Calculated properties

Task: estimate the rev-vdW-DF2 result for F$_4$MgPb in Cmcm (remark: doubtful: it includes the strain energy of another functional's geometry).
Answer: formation energy from the elements -3.07 eV per atom